According to DFT-PBEsol, the (110) face of xenotime-type dysprosium arsenate (5.0 Å film) (remark: doubtful: the cell isn't fully relaxed) has an electron affinity of 6.0 eV. At the optB88-vdW level, neutral Pd_Bi in cubic intermetallic Bi2Pd (Fm-3m) (24-atom cell) shows a density of states within about 0.4 eV of the Fermi level of 0.542 states/eV per atom. At the PET-OMat-S (machine-learned potential) level, Pt_Pd in orthorhombic intermetallic Sr2PdAuIn4 (Amm2) (1 in 4) shows a substitution energy of -0.3 eV. According to DFT (LDA), Bi substituting for Sb (site 2 of 3) in In5AlSb6 (P-4m2) (1 in 24) (remark: doubtful: it includes the strain energy of another functional's geometry) has a substitution energy of 0.4 eV. According to DFT-PBEsol, Zn_In (site 2 of 2) in hexagonal intermetallic CoIn (P6/mmm) (1 in 18) has a lattice constant a of 5.154 Å, a lattice constant c of 4.327 Å, a mean distance from the doped site to its 6 nearest neighbours of 2.571 Å and a change in volume per atom of -0.901 %. At the DFT (LDA) level, neutral V_As (site 1 of 4) in triclinic Al3As2Sb (P1) (24-atom cell, from the pure elements) (remark: doubtful: it includes the strain energy of another functional's geometry) shows a defect formation energy of 3.7 eV. At the DFT (LDA) level, a neutral Pd-on-Nb antisite (site 2 of 4) in Nb4IrPd3Si4 (Pm) (24-atom cell) shows a density of states within about 0.4 eV of the Fermi level of 0.536 states/eV per atom. According to PET-OMat-S (machine-learned potential), the (101) surface of BaSr2Fe2O6 (I4/mmm) (3.8 Å film) (remark: not the ground state) has a surface energy of 0.6 J/m2. According to r²SCAN+D3(BJ)-ATM, the (001) face of orthorhombic Ag2ClF2 (Fddd) (4.7 Å film) has a density of states within about 0.2 eV of the Fermi level of 0.445 states/eV per atom. At the DFT (LDA) level, the (100) surface of B5N4P (I-4) (12.1 Å film) shows a calculated band gap of 0.8 eV. At the DFT-HSE06 level, Mo_Cr (site 2 of 2) in orthorhombic chrome carbide (Cmcm) (1 in 18) shows a density of states within about 0.4 eV of the Fermi level of 0.442 states/eV per atom. According to DFT-r2SCAN, Lu substituting for La (12-fold site) in La3PdCu3 (C2) (1 in 15) has a lattice constant a of 5.839 Å, a lattice constant b of 19.45 Å, a lattice constant c of 3.887 Å, a mean distance from the doped site to its 12 nearest neighbours of 3.147 Å and a change in volume per atom of -1.295 %.